| Formula | System | Method | Remark | Result |
|---|---|---|---|---|
| stepped 4H-SiC(0001) surface with bilayer steps, H-terminated except at the reaction site | reaction H(g) + CH3* → CH2* + H2(g) (abstraction by a radical) at a surface C atom at a step's edge, co-adsorbed H on an adjacent C, slab supercell with 2.62 nm² surface area per side | ωB97M-V//r2SCAN+rVV10 | r2SCAN+rVV10 missed its lab check on barriers | forward reaction barrier from the adsorbed state 0.37 eV; ΔE_TS with reactants at infinite separation as reference 0.43 eV; reverse activation energy from the adsorbed products 0.81 eV; overall activation energy, largest rise from any state to a later one, with desorption included 0.43 eV |
| Si–H oxidation in SiH(SiH3)2–H (Si model cluster) by HO2⁻(aq) | no further explicit waters, etchant at 1 mol/L | ωB97M-V/SMD//B3LYP-D4 | this method missed its lab check; with so few waters the separated reactants lie too high, so the etchant seems too reactive | Gibbs free energy of association of the separated reactants into the reactant complex at 25 °C 23.7 kJ/mol; G_rel of the product complex (25 °C, reference: infinitely separated reactants) -424.2 kJ/mol |